Simulation summary

transition state of the gas-phase protolysis SiH(N(CH3)2)3 + HCl → SiCl(N(CH3)2)3 + H2, on the S = 0 spin surface | ωB97X-D3(BJ) | length of the forming H–H bond 0.83 Å | MBO of the forming H–H bond 0.60